Simulation summary

r2SCAN+rVV10 predicts that the (001) surface of Pt2HfS4 (C2/m) has an ionization potential of 6.37 eV. r2SCAN+U gives a (100)-oriented Rb$_{2}$Cu$_{3}$O$_{4}$ surface (C2/m) an ionization potential of 1.32 eV.